Calculated properties

rutile RuO2 | PBE0 | spin moment of Ru: 1.08 μB
layered perovskite Sr2RuO4 | PBE+D3 | spin moment of Ru: 0.00 μB
9R-BaRuO3 (R-3m) | BEEF-vdW | spin moment of Ru: 0.79 μB
B2 RuGa (#221) | revPBE | spin moment of Ru: 0.00 μB